Calculated properties

Compound; Case; Theory; Remark; Quadrupole coupling eQVzz/h of ⁶⁹Ga [MHz]; Net spin on the atom (in its Voronoi cell) [electrons]
gallium(III) nitride; Mn substitutional on Ga complexed with a Ga-site vacancy (MnGa–VGa), charge -2, spin 3/2, about Cs symmetry, nucleus: Ga with 4 N at 1.94 to 1.96 Å, 3.21 Å from the atom with the most spin, mean of 2 alike; r²SCAN on HSE06 geometries; may be spin-contaminated; 4.80; 0.003